DFT results

- CO2 [P6_222], at 12 GPa: mBJ (remark: doubtful) hole mass (harmonic mean over directions) 1.814 m_e
- TaSiC2 [P6_3mc]: DFT-r2SCAN density of states within about 0.2 eV of the Fermi level 0.362 states/eV per atom
- Mn5Si3 [P6_3/mcm], uniaxial strain ∥ [11-20]: -1%: DFT-r2SCAN theoretical band gap 0.00 eV [measured: unstrained Mn5Si3 (P63/mcm): band gap = 0 eV (metallic, no gap)]
- fluorite-type CoSi2, uniaxial strain ∥ [111]: +0.5%: DFT (LDA) density of states within about 0.2 eV of the Fermi level 0.333 states/eV per atom, mean Fermi velocity 7.683 10⁵ m/s, energy relative to the unstrained cell 0.269 meV/atom, uniaxial stress, positive in tension 1.337 GPa